Computed values

Compound & Case & Functional & Remark & Change from spin-orbit coupling in the optical effective mass (undoped host with as many electrons in rigid bands) [%] \\
\hline
InAlP2 (P-4m2) with S on 6.25% of the P sites (1.4×10²¹ cm⁻³) & ordered alloy, periodic array of neutral dopants, at the undoped r2SCAN lattice & DFT (r2SCAN) & the same calculation in HSE06 missed its lab check & 1 \\
BAs:Si (F-43m, [Si] = 1.1×10²¹ cm⁻³, 3.12% of the B sublattice) & periodic neutral impurities, r2SCAN lattice of the undoped host & DFT (r2SCAN) & the same calculation in HSE06 missed its lab check & 0.0 \\
tungsten-doped GeO$_{2}$ in the rutile (P42/mnm) structure (W on 6.25% of Ge sites, 2.2×10²¹ W atoms per cm³) & periodic array of neutral dopants, at the undoped r2SCAN lattice, site symmetry mmm & DFT (r2SCAN) & the same calculation in HSE06 missed its lab check; another form is close in energy, and other methods may prefer it; dopant states pin the Fermi level, so the carrier count is an estimate & 0.0 \\
W-doped MgZnO$_{2}$ (Pmc2₁) with 3.12% of the Mg sites replaced by W (6.6×10²⁰ cm⁻³) & ordered alloy, periodic array of neutral dopants, at the undoped r2SCAN lattice, site symmetry m & DFT (r2SCAN) & the same calculation in HSE06 missed its lab check; another form is close in energy, and other methods may prefer it & 0.0 \\